Simulation summary

Formula	Space group	Case	Functional	Result
Hg5O4Cl2	Ibam	(110) surface, ending in Cl over half a plane of Hg, 2 O, Hg and Hg3O2	r2SCAN meta-GGA	energy of occupied surface states above the valence band maximum 0.24 eV; tensile surface stress τ averaged over in-plane directions 0.2 N/m
SrZnO2 (strontium zincate)	Pnma	(1 0 2)-oriented surface, terminated by SrO over Sr	r2SCAN meta-GGA	energy of occupied surface states above the valence band maximum 0.19 eV; energy separation of unfilled surface states below the conduction-band bottom 0.21 eV; tensile surface stress τ averaged over in-plane directions -0.6 N/m
BaZrSiO5	C2/c	(130) surface, ending in 2 O over O	r2SCAN meta-GGA	energy of occupied surface states above the valence band maximum 1.10 eV; tensile surface stress τ averaged over in-plane directions 1.4 N/m
layered perovskite dipotassium manganese tetrafluoride(0 0 1) surface	-	terminated by F over K	r2SCAN+U	energy of occupied surface states above the valence band maximum 0.15 eV; tensile surface stress τ averaged over in-plane directions 0.4 N/m
BaSrNb4O12 (SBN50)	P4/mmm	(0 0 1)-oriented surface, terminated by half a plane of BaO2 over Nb2O4	r2SCAN meta-GGA	energy of occupied surface states above the valence band maximum 0.21 eV; tensile surface stress τ averaged over in-plane directions 1.5 N/m
Bi3In5S12(1 0 -1) surface	C2/m	terminated by S over S and In	r2SCAN meta-GGA	energy of occupied surface states above the valence band maximum 0.68 eV; energy separation of unfilled surface states below the conduction-band bottom 0.39 eV; tensile surface stress τ averaged over in-plane directions 0.2 N/m
BaPd2O3(1 1 0) surface	I41/amd	terminated by half a plane of Pd over BaO3	r2SCAN meta-GGA	energy of occupied surface states above the valence band maximum 0.14 eV; tensile surface stress τ averaged over in-plane directions 1.5 N/m
RbH2PO3	P21/c	(100) surface, ending in H over P, O, RbO and O	r2SCAN meta-GGA	energy of occupied surface states above the valence band maximum 0.50 eV; tensile surface stress τ averaged over in-plane directions 0.0 N/m